With RPBE//rev-vdW-DF2, we obtain for Ir(cyclo[CCHCHCHCH]) adsorbed on Ir(100) (remark: the same calculation in rev-vdW-DF2 missed its lab check; an adsorbate's ring lies on the surface, and has nearly left its metal) a formation energy (reference species: Ir(s), CH4(g), H2(g)) of 6.49 eV.